Simulation summary

| formula | space group | system | theory | average volume per atom [Å^3/atom] |
|---|---|---|---|---|
| Pd5YSi | P4/mmm, tetragonal | - | HISS | 16.2 |
| NbMoSi2C4 | P3m1 | at 4 GPa | DFT (PBEsol) | 11.6 |
| Nb4ZnC2S | P-6m2 | - | DFT (r2SCAN) | 14.1 |
| Li5Br4F | R-3m, rhombohedral | - | vdW-DF2 | 19.1 |
| TlOsCl6 | R-3m, rhombohedral | - | r2SCAN+rVV10 | 25.7 |
| Hf4RhIn | P4/mmm | - | rev-vdW-DF2 | 20.5 |
| CaMgPO4F | C2/c | - | WC | 11.3 |
| stannic sulfide (SnS2) | P2_1, monoclinic | - | DFT (r2SCAN) | 30.0 |